First-principles data

| crystal | functional | remark | result |
|---|---|---|---|
| Sb(0001) on β-gallia-type Ga2O3(100) | r2SCAN+rVV10 | - | interlayer distance at the interface 3.03 angstrom |
| monolayer GeSe on RuAl(110) | r2SCAN+rVV10 | the sheet didn't stay whole | equilibrium interlayer distance deq 1.992 angstrom |